With HISS, we obtain for a regular C-C bond with added 2 H near the interface of SiO2 on the polar faces of 4H-SiC (model 4) (1.1 Å into the 4H-SiC from interface 1, the Si face, (0001), of 4H-SiC against SiO2) (remark: one site in one model; the defect moves or rebonds away from this site; the same calculation in HSE06 missed its lab check) a defect level (+2/0) above EV of 4H-SiC of 0.59 eV.